Computed values

Formula  Space group  Functional  Remark  Mixing enthalpy with respect to Pm-3m BaSnO3 and Pm-3m CaSnO3 [meV atom⁻¹]
BaCaSn2O6  Fm-3m  DFT-r2SCAN  doubtful: the cell and its end members may not have kept one structure  10.79